a regular near-interface Hf-O bond for (100)-oriented orthorhombic Hf₀.₅Zr₀.₅O₂ on amorphous Al₂O₃ (0.0 Å into the amorphous Al2O3 from interface 1, total charge 0, reaction: among the atoms of Hf-O + H2, a step that breaks Hf-O and H-H and forms Zr-H, Al-H and O-H) was studied in r2SCAN meta-GGA (remark: one path at one site in one model; a more direct path may be much lower; more than one step, with one saddle converged; not checked against measurements), where its energy of the transition state relative to the neutral site alone and H2 in the gas equals 2.27 eV.